DFT results

Q: What does r²SCAN give for Sn3SiGe2 (Imm2, no. 44)?
A: The calculated band gap is 0.00 eV.

Q: What does r²SCAN give for the (010) surface of VGeSn (Fdd2) (9.0 Å film)?
A: The net moment is 0.69 μB/atom.

Task: estimate the PBEsol result for YSc4Al3N8 (Pm, no. 6).
Answer: hole mass (harmonic mean over directions) 0.401 m_e

Q: What does PBE+D3(BJ) give for Bi(Se) in SnSSe (P3m1, no. 156) (under -1.2% of biaxial strain in the (0001) plane, 1 in 9)?
A: The lattice constant a is 3.710 Å, the lattice constant c is 5.991 Å, the mean distance from the doped site to its 3 nearest neighbours is 3.023 Å and the change in volume per atom is 0.582 %.

Q: What does LDA give for TaSnSe4 (P2/m, no. 10)?
A: The density of states within about 0.2 eV of the Fermi level is 0.435 states/eV per atom, the shear modulus (Hill average) is 24.13 GPa, the Young's modulus (Hill average) is 61.45 GPa and the Poisson's ratio (Hill average) is 0.273.

Q: What does PET-OMAD-S+D3(BJ) (machine-learned potential) give for a (010) slab of InGaAlAs3 (Imm2, no. 44) (6.2 Å film)?
A: The surface energy is 0.93 J/m2.

Task: estimate the r²SCAN result for neutral Ni(Al) (next to 10 Al and 2 Ni) in NiAl5 (P2/m, no. 10) (36-atom cell).
Answer: mean outward shift of the defect site's first shell of neighbours -0.056 Å and largest shift of a host atom 0.421 Å

Task: estimate the LDA result for a free-standing 2D crystal of TiSnS4 (P2/m, no. 10) (1 layer).
Answer: density of states within about 0.2 eV of the Fermi level 0.156 states/eV per atom

Q: What does PBEsol give for SnSiGe8C2 (Cm, no. 8)?
A: The volume is 19.4 Å³/atom.

Task: estimate the MACE-MPA-0 (machine-learned potential) result for Zn2InAl3O8 (Cm, no. 8).
Answer: shear modulus (Hill average) 70.88 GPa, Young's modulus (Hill average) 187.6 GPa, highest zone-centre vibration of the computed cell 668.9 cm⁻¹, Poisson's ratio (Hill average) 0.324, longitudinal speed of sound in a polycrystal 7.381 km/s and transverse speed of sound in a polycrystal 3.770 km/s

Task: estimate the rev-vdW-DF2 result for Ge2SSe (P21/m, no. 11).
Answer: mean electron mass 0.25 m_e

Q: What does PBE give for a (001) slab of HfTiSi (Cmcm, no. 63) (4.3 Å film)?
A: The density of states within about 0.2 eV of the Fermi level is 0.772 states/eV per atom.

Q: What does LDA give for a (100) slab of monoclinic GaAlO3 (C2/m, no. 12) (11.5 Å film)?
A: The ionization energy is 7.06 eV.

Task: estimate the PBE result for a (010) slab of SnPbSi3CGe4 (Cm, no. 8) (7.8 Å film).
Answer: mean distance to the nearest neighbour 2.273 Å, distance between the film's outermost nuclei 7.471 Å and shortest distance between two atoms 1.785 Å

Task: estimate the PBE+D3(BJ) result for L12 AuCu3.
Answer: density of states within about 0.2 eV of the Fermi level 0.274 states/eV per atom

Task: estimate the r²SCAN result for ZrTiPd2Si4 (Pm, no. 6).
Answer: lattice constant a 4.989 Å, lattice constant b 3.536 Å and lattice constant c 7.143 Å

Q: What does r²SCAN give for zincblende GaP (F-43m, no. 216)?
A: The energy of formation is -0.51 eV/atom.
When it is measured, the formation enthalpy is -24.4 kcal/mol, or -0.529 eV/atom (sphalerite, 298 K, dissociation pressure).

Task: estimate the PBEsol result for a neutral Se-on-S antisite in TlAlSSe (R3m) (28-atom cell).
Answer: mean outward shift of the defect site's first shell of neighbours 0.053 Å and largest shift of a host atom 0.113 Å

Task: estimate the LDA result for the (11-20) surface of Sn2GeSeTe2 (P3m1) (6.4 Å film).
Answer: calculated band gap 0.70 eV

Task: estimate the PBE result for WMoN2 (P3m1, no. 156).
Answer: density of states within about 0.4 eV of the Fermi level 0.386 states/eV per atom

Task: estimate the PBE result for HfSn2GeO8 (Immm, no. 71).
Answer: mean electron mass 0.26 m_e

Task: estimate the PW91 result for a thin (110)-oriented layer of TiFeSb (about 8 Å thick).
Answer: net moment 0.30 μB/atom

Task: estimate the r²SCAN result for Nb substituting for Ti in HfTiGa2As2 (C2) (1 in 6) (remark: doubtful: it includes the strain energy of another functional's geometry).
Answer: substitution energy 0.11 eV

Task: estimate the PBEsol result for Cu2NI (C2, no. 5).
Answer: density of states within about 0.2 eV of the Fermi level 0.688 states/eV per atom and mean Fermi velocity 3.386 10⁵ m/s

Q: What does PBEsol give for PdRuSi (P-62m)?
A: The energy of formation is -0.42 eV/atom.

Task: estimate the PBE+D3(BJ) result for neutral V(Te) in HfTe2 (P-3m1, no. 164) (27-atom cell).
Answer: density of states within about 0.4 eV of the Fermi level 0.370 states/eV per atom

Q: What does LDA give for P(Se) (next to 2 Mo and 1 W) in a sheet of W2MoS4Se2 (1 in 6) (remark: doubtful: it includes the strain energy of another functional's geometry)?
A: The substitution energy is 1.57 eV.

Task: estimate the PBE result for In(Si) (site 1 of 4) in GeSi2N4 (Pm, no. 6) (1 in 8) (remark: doubtful: the moment doesn't fit the electron count, so bands are partly filled on this k-mesh).
Answer: net spin moment of the cell 0.875 μB and largest spin moment on one atom 0.183 μB

Task: estimate the PBEsol result for a (100) slab of γ-TiCu (P4/nmm, no. 129) (10.9 Å film).
Answer: density of states within about 0.2 eV of the Fermi level 0.876 states/eV per atom

Task: estimate the PBE result for the (11-20) surface of AlWCN (P3m1) (4.7 Å film).
Answer: surface energy 1.72 J/m2

Q: What does revPBE+D3 give for a sheet of In4Se3S (C2/m) (1 layer)?
A: The hole mass (harmonic mean over directions) is 4.370 m_e.

Task: estimate the EAM (force field) result for a (110) slab of PtAu (P4/mmm, no. 123) (10.1 Å film).
Answer: surface energy 1.46 J/m2